Calculated properties

- α-cristobalite SiO2(101) with 4.9 single silanols per nm², N atom (in C8H12HfNO2; bonded to 2 C and Hf) of the adsorbed product of the step O-Hf(C5H5)(NMe2)2* + HCOOH → O-Hf(C5H5)(NMe2)(O2CH)* + HNMe2 (earlier: HfCp(NMe2)3 binds at O-H and loses NMe2 as HNMe2), coverage 0.61 per nm²: r²SCAN ΔSCF on r²SCAN+rVV10 geometries (remark: not checked against measurements; the product may have lower forms) N 1s CLS (reference: N bonded to 2 C and 1 Hf in CpHf(NMe2)3 gas) 0.19 eV, N 1s core-level shift in the initial-state approximation, referenced to N bonded to 2 C and Hf in gaseous tris(dimethylamido)cyclopentadienylhafnium 0.75 eV, final-state term of ΔEB(N 1s) relative to N bonded to 2 C and Hf in gaseous Hf(C5H5)(NMe2)3 -0.56 eV